Computed values

Formula	Symmetry	System	Functional	Remark	Result	lab value
ordered Ga₀.₂₅Sc₀.₇₅N	I4/mmm	-	PBE	-	density 4.828 g/cm³; mean distance to the nearest neighbour 2.222 Å; lattice constant a 4.482 Å; lattice constant c 17.84 Å	-
Mo₆S₈Sb	R3̄	(0001) biaxial strain, ε∥ = +4.5%, ε⊥ = 0	rev-vdW-DF2	-	calculated band gap 0.0 eV	-
Fe₅Ni₃Pt₂	P4/mmm	+1% biaxial strain parallel to (001)	WC	-	density of states within about 0.2 eV of the Fermi level 0.757 states/eV per atom; spin polarisation near the Fermi level -50.12 %; largest spin moment on one atom 2.767 μB	-
Co₉NbTaTi	Amm2	-	SevenNet-0 (machine-learned potential)	-	volume 12 Å³/atom	-
Br₄SnSr	P4/nmm	-	LDA	-	mean electron effective mass 0.53 m_e	-
NbSi₂Ti	Immm	uniaxial [010] strain of -1.2%	PBEsol	-	longest distance from Nb to its first shell of neighbours 2.885 Å; mean transverse strain 0.272 %	-
Ba₂Ga₂HgO₆	R3̄m	-	PBEsol	-	mean electron effective mass 0.21 m_e	-
BiFeO₃	R3c	alternating spin-up and spin-down (0001) planes	PBE	doubtful: it includes the strain energy of another functional's geometry	energy relative to the ferromagnetic start -391.7 meV per Fe atom	-
rock-salt CdTe	Fm-3m	-	PET-OMat-S (machine-learned potential)	-	bulk modulus 42 GPa	bulk modulus = 68.7 GPa (6-coordinate, high-pressure phase)
berlinite-type BO₄P	-	+3% biaxial strain parallel to (0001)	HSE06@PBE	-	calculated smallest direct gap 9.151 eV	-
Ti2AgZn	P4/mmm	-	MACE-MPA-0 (machine-learned potential)	-	volume 16 Å³/atom	-
Cs₂MnS₂	Ibam	uniaxial [001] strain of -0.75%	WC	-	largest spin moment on one atom 4.275 μB	-